DFT results

Compound, Symmetry, System, Functional, Remark, Result
TiZr3Lu4O14, "R-3m, No. 166", -, optB88-vdW, doubtful, hole mass (harmonic mean over directions) 0.712 m_e
IrRb4O4, "C2/m, No. 12", -, PBEsol, doubtful: the gap is so narrow that the bands may be inverted, hole mass (harmonic mean over directions) 7.095 m_e
AcCN2F, "P2_1/m, No. 11", -, mBEEF, -, hole mass (harmonic mean over directions) 1.063 m_e
Cd4MgTe5, "R3m, No. 160", -, PBEsol, -, hole mass (harmonic mean over directions) 0.194 m_e
Ga3InSr2S8, "P222, No. 16", -, PBEsol, -, hole mass (harmonic mean over directions) 0.868 m_e; median energy of the optical transitions 5.852 eV; energy of mixing from SrIn2S4 and SrGa2S4 in the I422 structure 7.288 meV/atom
BaTa2O6, P-31m, -, GAM, -, hole mass (harmonic mean over directions) 1.156 m_e
AlGa4P4As, "I-4m2, No. 119", -, r²SCAN+D3(BJ), -, hole mass (harmonic mean over directions) 0.253 m_e
Li2RaGeTe3Se, Cm, -, r2SCAN, -, hole mass (harmonic mean over directions) 0.669 m_e; energy of mixing from Li2RaGeSe4 and Li2RaGeTe4 in the I-42m structure 10.05 meV/atom
Mo5S3Se7, "Cm, No. 8", -, r²SCAN+D3(BJ), -, hole mass (harmonic mean over directions) 0.857 m_e
SrZnO2, P3121, -, MS1, -, hole mass (harmonic mean over directions) 2.571 m_e
SnTiZrPb3O9, "Cm, No. 8", -, r2SCAN, -, hole mass (harmonic mean over directions) 0.732 m_e; energy of mixing from Pb3Ti2SnO9 and Pb3Zr2SnO9 in the Cm structure 1.981 meV/atom
SnRb2BrCl5, "I4mm, No. 107", -, PBEsol, doubtful, hole mass (harmonic mean over directions) 1.232 m_e
Bi4Ca4RbKCs2, "I4mm, No. 107", -, LDA, doubtful, hole mass (harmonic mean over directions) 0.769 m_e
InSnRbCl6, "P312, No. 149", -, PBEsol, doubtful, hole mass (harmonic mean over directions) 6.649 m_e
Pb2Cs2IBr5, "Cm, No. 8", -, PBEsol, doubtful, hole mass (harmonic mean over directions) 0.665 m_e
PoHgSe2, "C2/m, No. 12", "atomically thin sheet, 2 layers", MGGAC, -, hole mass (harmonic mean over directions) 0.422 m_e
MoTe2, "P-6m2, No. 187", "atomically thin sheet, 4 layers", LAK, doubtful, hole mass (harmonic mean over directions) 0.618 m_e
Na2RbCs3As2, "P3m1, No. 156", -, PBEsol, -, hole mass (harmonic mean over directions) 2.286 m_e; shear modulus (Hill average) 7.41 GPa; Young's modulus (Hill average) 18.49 GPa; elastic constant C11 27.58 GPa; elastic constant C12 10.49 GPa
Cd2ZnMgLi4As4, "I-42m, No. 121", -, HSEsol, -, hole mass (harmonic mean over directions) 0.189 m_e; energy of mixing from Li2MgCdAs2 and Li2ZnCdAs2 in the P-4m2 structure 1.741 meV/atom
K2SbBr5, "C2, No. 5", -, PBEsol, -, hole mass (harmonic mean over directions) 0.928 m_e
SnAl2MgO6, "R3, No. 146", -, HSE06, -, hole mass (harmonic mean over directions) 1.696 m_e
MnMg2I6, "P-31m, No. 162", -, PBEsol, doubtful, hole mass (harmonic mean over directions) 0.874 m_e
Mg12S10TeSe, "C2, No. 5", -, LDA, doubtful, hole mass (harmonic mean over directions) 0.770 m_e
LiPb2Cl5, P1, -, PBEsol, doubtful, hole mass (harmonic mean over directions) 1.114 m_e
BiMgBaF, "P4/nmm, No. 129", -, TM, -, hole mass (harmonic mean over directions) 0.348 m_e
LiNaTeF6, "P312, No. 149", -, PBEsol, -, hole mass (harmonic mean over directions) 1.985 m_e; highest zone-centre vibration of the computed cell 496.5 cm⁻¹
Bi3InSSeTe4, "Cm, No. 8", -, rVV10, doubtful, hole mass (harmonic mean over directions) 0.335 m_e
LiRbGeF6, "P312, No. 149", -, r²SCAN+D3(BJ), doubtful, hole mass (harmonic mean over directions) 7.726 m_e
TaAu3Se4, "P-43m, No. 215", -, PBEsol, -, hole mass (harmonic mean over directions) 0.402 m_e; shear modulus (Hill average) 17.80 GPa; Young's modulus (Hill average) 45.70 GPa; elastic constant C11 68.47 GPa; elastic constant C12 18.64 GPa; elastic constant C44 14.17 GPa
Y2Ba2O5, "C2/m, No. 12", -, PBEsol, -, hole mass (harmonic mean over directions) 1.314 m_e
Ra4Mg4Sb3PH4, P3m1, -, r2SCAN, doubtful, hole mass (harmonic mean over directions) 0.554 m_e
Al2Si2S3O3, "P1, No. 1", -, r²SCAN+D4, -, hole mass (harmonic mean over directions) 1.246 m_e; highest zone-centre vibration of the computed cell 878.4 cm⁻¹